Computed values

| Compound | Case | Method | Remark | Segregation-induced change in GB specific resistance [fΩ m²] | RA product [fΩ m²] | Mean electron reflection probability [%] | Ballistic Landauer conductance per unit area [×10¹⁵ S/m²] |
|---|---|---|---|---|---|---|---|
| H at the Σ5 twist boundary on the (001) plane of bcc Mo | at interstitial sites, 2.01 atoms nm⁻² of solute | LAK + Landauer transport | the same calculation in r2SCAN missed its lab check on pure metals' clean boundaries; may not be converged | 0.11 | 1.30 | 60.8 | 0.4690 |
| N at the (10-13)[1-210] symmetric tilt grain boundary in hcp Ru | interstitial, 2.25 solute atoms per nm² | r2SCAN + Landauer transport | this method missed its lab check on pure metals' clean boundaries; may not be converged | 0.072 | 0.390 | 40.7 | 1.043 |
| P at the coherent twin boundary of a Σ3 (111)[1-10] symmetric tilt bicrystal of fcc Cu | substitutional at Cu site, 6.02 solute atoms/nm² | LAK + Landauer transport | the same calculation in r2SCAN missed its lab check on pure metals' clean boundaries; the solute hardly binds there; the solute's site lies off the boundary plane; may not be converged | 0.32 | 0.346 | 27.8 | 0.8047 |